First-principles data

[r²SCAN ΔSCF on r²SCAN+rVV10 geometries] bare Pt(111), O atom (bonded to H, and to 2 Pt of the surface) of intact adsorbed OH, coverage 0.94 per nm²: O 1s binding energy (referenced to the Fermi level, calibrated to one measured line) = 530.41 eV
[optB88-vdW on rev-vdW-DF2 geometries] bare Ir(111), ordered monolayer of the amine C10H6F17N (R-NH2 → RNH2*, R = 1H,1H,2H,2H-perfluorodecyl), 2.24 molecules per nm², 1 per cell (remark: not checked against measurements; noisy by about 0.05 eV): substrate work function before coating = 5.77 eV
[r²SCAN] amorphous oxide with a metal composition of In:Ga:Zn = 2:1:3, Zn atom (bonded to 4 O; 3.18 Å from the defect) at an O vacancy (charge 0; the missing O was bonded to 2 In, 1 Ga and 1 Zn; nearest metals In at 2.3 Å, In at 2.4 Å, Zn at 2.5 Å, Ga at 3.0 Å and Zn at 3.2 Å) (remark: such values missed their lab check; a learned potential made the glass): ⁶⁷Zn C_Q = -16.7 MHz, quadrupolar asymmetry parameter η_Q = 0.60
[DD-PBE0 on HSE06 geometries] HfZrO4 (Pc), Si on Hf's site next to interstitial O, polar orthorhombic phase, Hf and Zr in alternate (001) planes, charge -1, spin 1/2, about C1 symmetry, nucleus: Hf with 7 O at 2.04 to 2.22 Å, 3.42 Å from the atom with the most spin (remark: this charge is never the stable one): atomic spin population (Voronoi partitioning) = 0.004 electrons
[r²SCAN+rVV10 on rev-vdW-DF2 geometries] uncoated MgO(100) substrate, ordered monolayer of the phosphonic acid C8H19O3P (R-PO(OH)2 → RPO3H* + H*, R = octyl, H* on a surface anion), packing density 3.79 molecules/nm², 1 per supercell (remark: not checked against measurements): energy of reaction per attached molecule starting from the unfunctionalised substrate and the gas (negative if downhill) = -3.08 eV
[PBE0-D3(BJ) on r²SCAN+rVV10 geometries] SiO2 (amorphous, Si:OH = 6:1, model formula Si36O75H6), reaction Si-OH + H2S → Si-SH + H2O of one molecule with one Si-OH bond, for a single site chosen for its low-energy transition state, bond length 1.61 Å, the Si under attack bound to 4 O and the departing O to 1 H and 1 Si at 119° to that bond (remark: the glass is a bond-switching model; the highest of 2 saddles): calculated HOMO–LUMO gap of the transition-state cell at Γ = 6.07 eV
[rev-vdW-DF2] gaseous Yb2(dme)2(C3HF6O)6 (C3HF6O has SMILES [O-]C(C(F)(F)F)C(F)(F)F), from the crystal with space group P21/c, 2 formula units per primitive cell, an ordered model of a disordered crystal: dipole moment = 0.00 D, ⟨Yb–O⟩ = 2.237 Å, mean bridged Yb···Yb interatomic distance = 3.698 Å
[optB88-vdW//rev-vdW-DF2] cleavage of iodine from surface-bound AlClI, with AlCl and I both staying adsorbed, on Ni2Al3(10-11) terminated by aluminum (remark: this method puts whole depositions too far uphill): reaction energy with each species adsorbed separately = -0.51 eV
[transition-state theory on HSE06-D3(BJ)//r²SCAN+rVV10] a-Si2N2O with coverages of 1.7 nm⁻² for NH2, 3.4 nm⁻² for OH and 3.4 nm⁻² for NH, etch step (*NH)2(*O)SiF + HCl(g) → (*NH)2SiClF + *OH (HCl breaking the Si-O back bond), 1.18 nm² cell, at the silicon atom that initially has bonds of 1.59 Å to fluorine, 1.64 Å to oxygen and 1.69 and 1.71 Å to nitrogen and loses the 1.64 Å bond (remark: r2SCAN+rVV10 missed its lab check on barriers; a higher saddle may lie on the way; its edge-sharing tetrahedra may be unusually reactive; one patch of a glass that a learned potential made; one site of one small amorphous model; the surface is metastable, as it has a lower form): log₁₀ of the barrier-crossing rate (s⁻¹ per free site) from the gas phase at 250 °C and 1 Torr = -8.7, log₁₀ of the barrier-crossing rate (s⁻¹ per free site) from the gas phase at 600 °C and 1 Torr = -4.2
[HISS] rutile GeO2 (P42/mnm), Cd on Ge's site, net spin 1 μB at charge -1 and 0 μB at charge -2 (remark: such values missed their lab check): luminescence band width at 0 K for capture of an electron by the defect with charge -1 = 0.62 eV, photoluminescence linewidth at 0 K for recombination of a valence-band hole with the defect in charge state -2 = 0.56 eV
[DD-PBE0 on HSE06 geometries] ferroelectric orthorhombic hafnium oxide, carbon–lanthanum defect pair (C_O–La_Hf), charge 0, spin 1/2, on the O site with 4 Hf at a mean 2.18 Å, about C1 symmetry, nucleus: C with 1 O at 1.41 Å, 3 Hf at 2.14 to 2.57 Å and 1 La at 2.58 Å, part of the defect and with the most spin (remark: the electron may be partly the host's own): ¹³C isotropic hyperfine parameter a_iso = 36.2 MHz, ¹³C anisotropic hyperfine parameter b (A∥ = a + 2b) = 56.1 MHz, atomic spin population (Voronoi partitioning) = 0.595 electrons
[r²SCAN+rVV10] non-crystalline SiO2 bearing 4.1 fluorine atoms per nm², etch step (*O)3SiF + HF(g) + HF(g) → (*O)2SiF2 + *OH + HF(g) (HF breaking the Si-O back bond, with a second HF as the proton's relay), at the silicon atom that originally has one 1.56 Å Si-F bond and 1.61, 1.62 and 1.64 Å Si-O bonds, losing the 1.64 Å bond, 1.45 nm² per cell (remark: this method missed its lab check on barriers; one patch of a glass that a learned potential made; one site of one small amorphous model; the surface is metastable, as it has a lower form): barrier height ΔE‡ above the adsorbed pre-reaction complex = 0.97 eV, E_TS (relative to separated reactants) = 0.10 eV, reverse activation barrier with respect to the adsorbed final state = 1.74 eV, overall energy barrier (largest increase from any state to a subsequent one, including desorption) = 0.97 eV
[r²SCAN with half a core hole] amorphous InGaZnO4 with a low mass density of 5.53 g cm⁻³, O atom (neighbours Ga at 1.84 Å (which has 4 O), Zn at 1.98 Å (4 O), Zn at 1.99 Å (4 O), In at 2.28 Å (6 O)), quenched structure 8, no defects, broadening of 1 eV, energy axis shifted so the ZnO peak matches experiment (remark: not checked against measurements; a learned potential made the glass): O K-edge absorption cross section at the 1st of 2 peaks = 1.11 Mb, oxygen K-edge photoabsorption cross section at peak 2 of 2 = 1.37 Mb
[GGA-PBEsol] perovskite SrHfO3 with 1 La and 1 Na both substituting for Sr per 8 formula units, lowest-energy configuration found, zero stress, space group Pm, pseudocubic axes with a ≤ b ≤ c (remark: the same calculation in r2SCAN+rVV10 missed its lab check): soft-mode wavenumber along a = 127 cm^-1, wavenumber of the soft transverse optical phonon polarised along b = 196 cm^-1, soft-mode frequency along the c axis = 83 cm^-1, a-axis soft-mode contribution normalized to the a-axis ionic dielectric constant = 0.16, Δε_soft/ε_ion along b = 0.12, proportion of the ionic dielectric response along c arising from the soft phonon = 0.13
[r²SCAN ΔSCF on HSE06 geometries] SiO2 on the (001) surface of Si0.75Ge0.25 constrained in plane to the silicon lattice, O atom (bonded to 1 H at 1.05 Å and 2 Si at 1.72 to 1.73 Å; bonded to the added H; 4.2 Å into the amorphous SiO2 from the interface) at interstitial H (charge +1; 4.8 Å into the amorphous SiO2 from the interface) in a stack (remark: atoms' shifts narrowly missed their lab check; one small model of the interface; the alloy is an ordered stand-in): O 1s core-level shift (CLS) referenced to the same atom in the defect-free cell = 3.11 eV
[r²SCAN] SiC (silicon carbide) (P6_3mc), 6H, relaxed (pure) shear in the (0001)[2-1-10] system: change in volume when sheared to 1.4% strain = 0.0 %, change in volume when sheared to 3.5% strain = 0.0 %, change in volume when sheared to 7% strain = 0.0 %, change in volume when sheared to 10.5% strain = -0.1 %, change in volume when sheared to 14% strain = -0.1 %, change in volume when sheared to 17.5% strain = -0.3 %